[RuF(OH)(H2O)4]⁺(aq) (octahedral, doublet) was studied in ωB97M-V/SMD//B3LYP-D4 with no outer waters, where its bond order between ruthenium and fluorine from Wiberg analysis equals 0.49, its Ru–hydroxido Wiberg BO equals 0.74, its WBI_min(Ru–OH2) equals 0.26 and its max. WBI(Ru–OH2) equals 0.32.